Computed values

Q: What does rev-vdW-DF2 give for Ir(PF3)2 on Al/Ir-terminated IrAl(110)?
A: The minimum bond length from adsorbed-species iridium to surface aluminum is 2.44 Å, the shortest Ir_ads–Ir_surf distance is 2.82 Å, the iridium–phosphorus bond length in the adsorbate is 2.20 Å and the fluorine–phosphorus bond length in the adsorbate is 1.58 Å.